DFT results

At the PBE level, RbBiF$_{6}$ (space group R-3) shows a calculated smallest valence-to-conduction band separation at the same k-point of 2.92 eV.
At the r²SCAN level, LuAu (space group Cmcm) shows a shear modulus μ of 20 GPa and an E of 57 GPa.
At the the free ion's multiplets level, SmGa4 (space group I4/mmm) shows a μ$_{eff}$ (free f ion, 300 K) of 1.6 Bohr magnetons.
At the r²SCAN+rVV10 level, Cs$_{2}$AgBi (space group Cmcm) shows a cell volume per atom of 42.5 Å³/atom.
At the r²SCAN+D4 level, SiHF$_{3}$ (space group Cmc2$_{1}$) shows a total magnetic moment per atom of 0.00 μB per atom.
According to r²SCAN, Pb2ScOsO6 (space group C2/m) has a maximum atomic magnetic moment μ$_{max}$ of 1.29 Bohr magnetons, a magnetisation μ$_{0M}$ of 0.00 T and an energy of the lowest non-ferromagnetic order relative to the ferromagnetic state of -88 meV per magnetic atom.
According to r²SCAN+rVV10, Na$_{2}$FeSe$_{2}$ (space group Ibam) has a shear modulus μ of 15 GPa and an E of 40 GPa.
According to r²SCAN, Na2CoFe2O5 (space group P21) has a ΔE$_{f}$ of -1.62 eV per atom.